Q: What does HSE06 give for BeCd3SeTe3 [R3m]?
A: The E_f is -0.49 eV/atom.

Q: What does PBEsol give for Ba3HfO9Zr2 [P-3m1] (+1.12% [0001]/[11-20] shear strain)?
A: The lowest q = 0 optical phonon frequency ν_opt (minus sign if imaginary) is 82.84 1/cm.